Calculated properties

1. Sn3InY12 [P4/mmm]: SevenNet-0 (machine-learned potential) (remark: without LO-TO splitting) highest Γ-point phonon frequency 124 cm-1
2. MgNa2H4 [I4/mmm]: r²SCAN (remark: without LO-TO splitting) highest Γ-point phonon frequency 1528 cm-1